Computed values

Task: estimate the DFT (r2SCAN) result for BaSrPb2Cd4O8 (I4/mmm).
Answer: mass density 8.01 g/cm^3, E_compound − E_competing phases 195 meV/atom, E_coh 3.77 eV atom⁻¹ and density of states at the Fermi level 0.06 per eV per atom

Q: What does DFT (r2SCAN) give for Ga8Si (P21/c)?
A: The mass density is 5.58 g/cm^3, the E_compound − E_competing phases is 39 meV/atom, the E_coh is 3.00 eV atom⁻¹ and the density of states at the Fermi level is 0.17 per eV per atom.